Computed values

formula & space group & functional & result \\
\hline
Bi$_2$Mn$_4$O$_9$ & C2/c & r2SCAN meta-GGA & volumetric mass density 7.11 g cm⁻³; energy relative to competing phases 59 meV per atom; crystal binding energy relative to isolated atoms 4.66 eV per atom \\
Sn2GeAs4 & P-42c & r²SCAN+rVV10 & magnetization M 0.00 μB per atom \\